Computed values

Formula, Space group, System, Functional, Remark, Result
Pt₃Cu₂Ge, Cmmm, using the Ni₃Cu₂Ge cell parameters, DFT-LDA, -, average DOS within approximately ±0.2 eV of the Fermi level 0.250 states/eV per atom
VRu₂Si, Fm3̄m, external pressure of 7.5 GPa, OFR2, not the ground state, magnetic moment per atom 0.25 μ_B/atom
CsNaCdS₂, P3m1, -, LDA (VWN), -, electron effective mass m* 0.19 m_0
NbZrMo₄, F4̄3m, -, DFT (PBEsol), -, formation enthalpy -0.02 eV per atom
BaZn₄GeSi₂, P4/mmm, -, PET-OMat-S (machine-learned potential), -, lowest zone-centre optic mode frequency (negative when imaginary) 49.73 cm⁻¹
Ag2CdGeS4, I-42m, +1% uniaxial strain along [100], hybrid DFT (HSE06), -, cell volume per atom 23.3 Å³/atom
Al₂B₃N₅, Imm2, ε_biax = -2% in the (001) plane, PET-OMAD-S+D3(BJ) (machine-learned potential), -, cell volume per atom 7.3 Å³/atom
NaCu₂, Fd3̄m, -, hybrid DFT (HSE06), -, νH 0.269; longitudinal sound velocity vl (polycrystalline) 4.268 km/s; shear sound speed (polycrystalline) 2.398 km/s; Debye temperature from elastic wave velocities 314.6 K
Y3LuB4, Cm, -, DFT (r2SCAN), without LO-TO splitting, highest phonon wavenumber at q = 0 (without LO–TO splitting) 937 cm⁻¹
Pb₂CdSnTe₄, P2/m, -, DFT (r2SCAN), -, formation enthalpy -0.41 eV per atom
Ga₂SeS, P2/m, -, hybrid DFT (HSE06), -, cell volume per atom 25.0 Å³/atom
Sr₂PtCuAs₂, P6̄m2, -, DFT (PBEsol), without LO-TO splitting, highest phonon wavenumber at q = 0 (without LO–TO splitting) 231 cm⁻¹
Sc₄Se₄TeS, C2/m, -, hybrid DFT (HSE06), -, theoretical electronic band gap 1.44 eV
L12 CoPt₃, -, ε_biax = +3% in the (001) plane, MEAM (force field), -, strain energy 16.69 meV atom⁻¹; mean in-plane stress (negative in compression) 6.449 GPa
HfZrO, P3m1, -, DFT (PBEsol), without LO-TO splitting, highest phonon wavenumber at q = 0 (without LO–TO splitting) 415 cm⁻¹
FrCsPtH2, Cmcm, -, PET-MAD-S 1.6 (machine-learned potential), doubtful: it relaxed to a cell whose proportions differ from the given one's by over 8%, cell volume per atom 28.5 Å³/atom
rock-salt YP, Fm-3m, -, PET-OMAD-S (machine-learned potential), -, νH 0.245; longitudinal sound velocity vl (polycrystalline) 6.125 km/s; shear sound speed (polycrystalline) 3.561 km/s; Debye temperature from elastic wave velocities 419.9 K
InAlP₂, P3m1, -, GFN1-xTB (tight binding), -, cell volume per atom 23.8 Å³/atom
SnHg₂Se₂Te, Imm2, -, DFT (r2SCAN), doubtful: it relaxed to a cell whose proportions differ from the given one's by over 8%, GH 10.18 GPa; isotropic Young's modulus in the Voigt–Reuss–Hill (VRH) scheme 26.62 GPa; νH 0.307; longitudinal sound velocity vl (polycrystalline) 2.243 km/s; shear sound speed (polycrystalline) 1.183 km/s
Pd₃TeSe₅, R3, -, rVV10, -, cell volume per atom 21.9 Å³/atom
Ru₂Rh₄InGa₅, I4/mmm, -, HISS, -, theoretical electronic band gap 0.00 eV
RbAlSi, P6̄m2, -, rSCAN, -, electron effective mass m* 0.29 m_0
BePbZnCdS₄, I4̄, -, WC, -, electron effective mass m* 0.51 m_0
Ba₂MnTeO₆, Fm3̄m, -, DFT (r2SCAN), not the ground state; without LO-TO splitting, highest phonon wavenumber at q = 0 (without LO–TO splitting) 658 cm⁻¹
Zn₃GaAlO₆, R3m, -, r²SCAN+D4, -, electron effective mass m* 0.27 m_0
BaAl₂PbO₆, R3̄, -, HISS, -, theoretical electronic band gap 5.09 eV
Ga₂AlP₃, P3m1, -, DFT (r2SCAN), -, cell parameter a 3.859 Å; c lattice constant 9.450 Å; ρ_calc 3.533 g/cm³; ⟨dNN⟩ 2.361 Å; shortest Al nearest-neighbour distance 2.362 Å; maximum distance from Al to its first-shell neighbors 2.366 Å
Nb₃Mo₃NiAl, Pmm2, -, PET-OMat-S (machine-learned potential), -, lowest zone-centre optic mode frequency (negative when imaginary) 96.40 cm⁻¹
Pd₃Sn, Pmmn, -, r²SCAN-L, -, average DOS within approximately ±0.2 eV of the Fermi level 0.388 states/eV per atom
Nb₃WCN₂, Imm2, -, PET-MAD-S 1.6 (machine-learned potential), -, cell volume per atom 11.9 Å³/atom
W₅VN₆, P6̄m2, -, rev-vdW-DF2, -, average DOS within approximately ±0.4 eV of the Fermi level 0.491 states/eV per atom
Sc₅In₃N₈, R3̄m, -, DFT (PBEsol), -, bulk modulus B0 201 GPa